wurtzite GaN (space group P63mc), F on N's site next to Li on Ga's site, charge +1, spin 1/2, about Cs symmetry, nucleus: N with 4 Ga at 1.94 to 1.95 Å, 3.0 Å from the atom with the most spin
functional: r2SCAN on HSE06 geometries
¹⁴N NQCC: 0.43 MHz
Voronoi spin population of the atom: 0.055 electrons

2H-AlN, tungsten at the aluminum position (W(Al)), charge -1, spin 2, about Cs symmetry, nucleus: N with 3 Al at 1.83 to 1.86 Å and 1 W at 2.16 Å, 2.16 Å from the atom with the most spin, mean of 2 alike
functional: PBEsol on HSE06 geometries
remark: sensitive to the k-mesh; the sign means little, as η is near 1
¹⁴N NQCC: -0.38 MHz

cubic BN, vanadium at the boron position, charge +1, spin 1/2, about D2d symmetry, nucleus: N with 3 B at 1.55 to 1.57 Å and 1 V at 1.79 Å, 1.79 Å from the atom with the most spin, mean of 4 alike
functional: r2SCAN on HSE06 geometries
¹⁴N NQCC: -1.31 MHz
Voronoi spin population of the atom: 0.002 electrons

sinoite (N2OSi2), carbon at the nitrogen position adjacent to boron at the silicon position (C(N)–B(Si)), charge -1, spin 1/2, about C1 symmetry, nucleus: N with 3 Si at 1.72 to 1.73 Å, 2.83 Å from the atom with the most spin
functional: r2SCAN on HSE06 geometries
¹⁴N NQCC: -1.95 MHz
Voronoi spin population of the atom: 0.030 electrons

β-N4Si3 (space group P63/m, No. 176), osmium at the silicon position (Os(Si)), charge +1, spin 1/2, about Cs symmetry, nucleus: N with 2 Si at 1.74 to 1.76 Å and 1 Os at 1.84 Å, 1.84 Å from the atom with the most spin
functional: r2SCAN on HSE06 geometries
¹⁴N NQCC: 1.28 MHz
Voronoi spin population of the atom: 0.013 electrons

MgO (space group Fm-3m, No. 225), nitrogen at the oxygen position adjacent to lithium at the magnesium position (N(O)–Li(Mg)), charge +1, spin 1/2, about C1 symmetry, nucleus: N with 1 O at 1.44 Å, 1 Li at 1.90 Å and 3 Mg at 2.01 to 2.32 Å, part of the defect and with the most spin
functional: r2SCAN on HSE06 geometries
remark: this charge is never the stable one
¹⁴N NQCC: -8.76 MHz
Voronoi spin population of the atom: 0.705 electrons